Calculated properties

monoclinic Ge5N10O6Re4Zn3 in No. 8, (001) surface plane | DFT-r2SCAN (remark: may be polar) | γ_surf 1.67 J/m2
hexagonal GeMgPt in No. 189 | DFT-PBEsol | ΔE_f -0.64 eV per atom
half-Heusler TiNiSn in F-43m | DFT-r2SCAN | ρ 7.27 g/cc | energy relative to competing phases -144 meV per atom | cohesive energy E_c 4.78 eV per atom [expt.: density 7.14 g/cm³ (AgAsMg type, powder, X-ray density)]
Mg3MnNi5 in P-3m1 | DFT-r2SCAN | shear modulus G 63 GPa | elastic modulus (E) 161 GPa
ScZrTi2N4 in R-3m | DFT-r2SCAN | bulk elastic modulus 262 GPa
orthorhombic CdGeS4Sr in No. 40 | r²SCAN+rVV10 | atomic volume 24.3 Å3/atom
KZr4N5 in R-3m | r²SCAN+rVV10 | ρ 5.94 g/cc | energy relative to competing phases -1 meV per atom | cohesive energy E_c 6.65 eV per atom | DOS at the Fermi level 0.15 per eV per atom
CsY6Au14 in P4/mmm | DFT-r2SCAN | atomic volume 23.0 Å3/atom